Calculated properties

With r2SCAN+rVV10, we obtain for KCdSeF (P63mc) a minimum Cd–F interatomic distance of 2.18 Å, a minimum K–F interatomic distance of 2.60 Å and a minimum Cd–Se interatomic distance of 2.62 Å.

With r2SCAN, we obtain for Y2Co4AlGe3 (P-4m2) a minimum Co–Ge interatomic distance of 2.35 Å, a minimum Co–Al interatomic distance of 2.40 Å and a minimum Y–Co interatomic distance of 3.03 Å.

With r2SCAN+rVV10, we obtain for NaAuPo (Pnma) a minimum Au–Po interatomic distance of 2.74 Å and a minimum Na–Au interatomic distance of 3.15 Å.

Calculations on Pd8Al2Sn (C2/m) with r2SCAN yield a minimum Pd–Al interatomic distance of 2.49 Å and a minimum Pd–Sn interatomic distance of 2.62 Å.

With r2SCAN, we obtain for ScAuZnIn (F-43m) a minimum Au–In interatomic distance of 2.89 Å, a minimum Sc–Au interatomic distance of 2.89 Å and a minimum Sc–Zn interatomic distance of 2.89 Å.

With r2SCAN, we obtain for Ti5AlSb3 (P63/mcm) a minimum Ti–Al interatomic distance of 2.63 Å, a Ti–Ti nearest-neighbor distance of 2.75 Å and a minimum Ti–Sb interatomic distance of 2.81 Å.

Calculations on C13H18N4O2S (P-1) with r2SCAN+rVV10 yield a minimum H–O interatomic distance of 1.00 Å, a minimum H–N interatomic distance of 1.02 Å, a minimum C–H interatomic distance of 1.08 Å, a minimum C–N interatomic distance of 1.15 Å, a minimum C–O interatomic distance of 1.35 Å and a C–C nearest-neighbor distance of 1.39 Å.

Calculations on Rb2PoI6 (I4/m) with r2SCAN+rVV10 yield a minimum Po–I interatomic distance of 3.00 Å and a minimum Rb–I interatomic distance of 3.77 Å.

With r2SCAN, we obtain for LiCaP3O9 (P-1) a minimum P–O interatomic distance of 1.49 Å, a minimum Li–O interatomic distance of 1.99 Å and a minimum Ca–O interatomic distance of 2.33 Å.

With r2SCAN, we obtain for Nb2AuGa (P4/mmm) a minimum Au–Ga interatomic distance of 2.80 Å and a Nb–Nb nearest-neighbor distance of 2.80 Å.

Calculations on CaIrGa5 (P4/mmm) with r2SCAN yield a minimum Ir–Ga interatomic distance of 2.55 Å, a Ga–Ga nearest-neighbor distance of 2.68 Å and a minimum Ca–Ga interatomic distance of 2.99 Å.

Calculations on Mg2Pt9Cu (P4/mmm) with r2SCAN yield a minimum Pt–Cu interatomic distance of 2.73 Å, a Pt–Pt nearest-neighbor distance of 2.73 Å and a minimum Mg–Pt interatomic distance of 2.76 Å.